We ran r²SCAN with half a core hole on an O atom (neighbours In at 2.07 Å (which has 5 O), In at 2.16 Å (5 O), In at 2.21 Å (6 O), Zn at 2.37 Å (6 O)) in amorphous In-Ga-Zn oxide (In:Ga:Zn = 2:1:3) (defect-free, quenched sample 2, 1 eV broadening, energy scale calibrated to ZnO's measured peak) (remark: such values missed their lab check; a learned potential made the glass) and found that its E_onset (O K-edge, σ = 0.25 Mb) is 530.99 eV, its centroid energy of the O K-edge absorption spectrum between 528 and 548 eV is 538.15 eV, its photon energy of the 1st of 3 absorption maxima at the oxygen K edge is 533.6 eV, its O K-edge NEXAFS peak energy (2nd peak out of 3) is 536.7 eV and its energy position of peak 3 of 3 in the O K-edge absorption spectrum is 539.2 eV.
When an O atom (neighbours Zn at 1.95 Å (which has 4 O), Zn at 1.98 Å (4 O), In at 2.13 Å (5 O), Zn at 2.21 Å (4 O); 2.35 Å from the defect) at an O vacancy (charge +2; the missing O was bonded to 2 In and 2 Zn; nearest metals In at 2.2 Å, Zn at 2.5 Å, Zn at 2.5 Å, Zn at 2.9 Å and Zn at 3.2 Å) in amorphous In-Ga-Zn-O (In:Ga:Zn = 5:1:6) (1 eV broadening, energy scale calibrated to ZnO's measured peak) is calculated with r²SCAN with a full core hole (remark: such values missed their lab check; a learned potential made the glass; includes a lasting rearrangement of the glass), the E_onset (O K-edge, σ = 0.25 Mb) is 531.77 eV, the centroid energy of the O K-edge absorption spectrum between 528 and 548 eV is 538.15 eV, the photon energy of the 1st of 2 absorption maxima at the oxygen K edge is 534.5 eV and the O K-edge NEXAFS peak energy (2nd peak out of 2) is 547.2 eV.